Simulation summary

We ran DFT-r2SCAN on the (20-21) surface plane of hexagonal CaNi5 (space group P6/mmm, #191) (no spin) and found that its E_surf is 1.92 J/m^2.
We ran r2SCAN+rVV10 on CsLuCdTe3 (space group Cmcm) and found that its crystallographic density Dx is 6.16 g/cm3, its energy relative to competing phases is -13 meV/atom and its E_coh is 3.61 eV per atom. Experiment gives it a density of 6.106 g/cm³ (orthorhombic, X-ray density).
When Ba7Zn8Hf(CO3)8F16 (space group P1) is calculated with DFT-r2SCAN, the crystallographic density Dx is 4.88 g/cm3, the energy relative to competing phases is 106 meV/atom and the E_coh is 5.23 eV per atom.
We ran DFT-r2SCAN on the (0001) surface plane of rhombohedral KZrS2 (space group R-3m, #166) and found that its WF is 2.18 eV.
We ran DFT-HSE06 on orthorhombic Na2ZnS2 (space group Ibam, #72) and found that its calculated lowest direct bandgap is 3.66 eV.
When monoclinic La2MgIrO6 (space group P2_1/c, #14) is calculated with DFT-r2SCAN, the reaction energy for O2 evolution is 3.44 eV per molecule and the relative mass loss Δm/m0 for the first O2 release step is 5.4 %.
When tetragonal Fe2ReAl (space group P4/mmm, #123) is calculated with DFT-r2SCAN, the magnetic moment per atom is 0.00 μB/atom.
We ran r2SCAN+rVV10 on β-K2SO4-type K2SeO4 and found that its crystallographic density Dx is 3.20 g/cm3, its energy relative to competing phases is -146 meV/atom and its E_coh is 3.87 eV per atom. Measurements on it find a density of 3.07 g/cm³ (orthorhombic).
When trigonal CaCrTeO6 (space group P312, #149) is calculated with r2SCAN+rVV10, the heat of formation is -2.10 eV per atom.
We ran DFT-r2SCAN on the (2-1-12) surface plane of trigonal BaBi2O6 (space group P-31m, #162) (remark: may be polar) and found that its E_surf is 0.86 J/m^2.
We ran r2SCAN+rVV10 on orthorhombic Sc3S (space group Cmcm, #63) (remark: the magnetic order is undecided) and found that its magnetic moment per atom is 0.00 μB/atom.
We ran r2SCAN+rVV10 on the (21-30) surface plane of hexagonal YRh2 (space group P6_3/mmc, #194) and found that its E_surf is 2.18 J/m^2.
We ran DFT-r2SCAN on the (1 0 0) surface plane of tetragonal Ta4Fe4Si7 (space group I4/mmm, #139) and found that its E_ads(H) from r2SCAN is -1.02 eV.
When the (112) surface of HfVAs (space group I4/mmm) is calculated with DFT-r2SCAN (remark: on (112), C next to V, H to Hf and V), the ΔE‡_diss from CH4(g) (r²SCAN) is 0.528 eV, the r2SCAN activation energy for dissociation of adsorbed CH4 is 0.73 eV and the ETS for CH4 dissociation in r2SCAN is 0.53 eV.
When monoclinic TiSe3 (space group P2_1/m, #11) is calculated with r2SCAN+rVV10, the elastic shear modulus is 23 GPa and the Young's modulus is 57 GPa.
When LiUF5 (space group I41/a) is calculated with r2SCAN+rVV10, the crystallographic density Dx is 6.38 g/cm3, the energy relative to competing phases is -32 meV/atom and the E_coh is 5.54 eV per atom.
We ran the study of a defect (r2SCAN, along one configuration coordinate) on Ti on V's site in LaV3O9 (space group P21/m) and found that its defect luminescence FWHM at 300 K is 0.58 eV and its total Huang-Rhys (HR) factor of the defect centre is 16.3.
We ran r2SCAN+rVV10 on orthorhombic YMg4Pd (space group Cmcm, #63) and found that its mean specific surface energy of the Wulff polyhedron is 1.058 J/m^2, its fraction of the Wulff shape covered by the predominant {hkl} family is 23 %, its flatness of the Wulff polyhedron is 1.06, its degree of elongation of the equilibrium particle shape is 1.04, its sphericity of the Wulff shape is 0.96 and its formation energy E_f of 5 nm NPs is -0.130 eV per atom.
We ran RPBE on the (210) surface of NbCoB2 (space group Pnma) and found that its E_ads(N) from RPBE is -1.02 eV.
When monoclinic CaLaCoNbO6 (space group Pc, #7) is calculated with DFT-HSE06, the K_HSE06 is 158 GPa, the shear modulus (HSE06) is 68 GPa and the modulus of elasticity (HSE06) is 178 GPa.
We ran DFT-r2SCAN on trigonal La4ZrN4 (space group P-3m1, #164) (no spin) and found that its elastic shear modulus is 25.9 GPa and its Young's modulus is 70.4 GPa.
When monoclinic HoLu7Ta8O32 (space group C2, #5) is calculated with r2SCANh, the average volume per atom is 11.9 Å3/atom.
When the (1 1 3) surface plane of orthorhombic TaNb2Pd (space group Cmmm, #65) is calculated with DFT-r2SCAN, the E_surf is 2.34 J/m^2.
When MgSb4Se7 (space group C2/m) is calculated with r2SCAN+rVV10, the heat of formation is -0.47 eV per atom.